First-principles data

## ZrN (Fm-3m), Si on Zr's site
PBEsol on r²SCAN geometries results
remark: not checked against measurements
dissolution energy of Si with elemental bulk Si and Zr as reference states: 4.61 eV